Simulation summary

* amorphous Ga-Zn oxide (Ga:Zn = 1:2), O atom (of a hydroxyl; neighbours Zn at 1.93 Å (which has 4 O), Zn at 2.01 Å (4 O); H at 0.970 Å; 0.97 Å from the defect) at interstitial H (charge +1; as a hydroxyl; nearest metals Zn at 2.5 Å, Zn at 2.7 Å, Zn at 2.8 Å, Ga at 2.8 Å and Ga at 3.1 Å), 1 eV broadening, energy scale calibrated to ZnO's measured peak: LAK with a full core hole on r²SCAN geometries (remark: such values missed their lab check; a learned potential made the glass; includes a lasting rearrangement of the glass) onset of the O K-edge absorption (where the cross-section reaches 0.25 Mb) 533.34 eV, centroid of the O K-edge absorption (over 528 to 548 eV) 539.33 eV, peak energy of the O K-edge absorption (1st of 2 peaks) 537.5 eV, peak energy of the O K-edge absorption (2nd of 2 peaks) 544.5 eV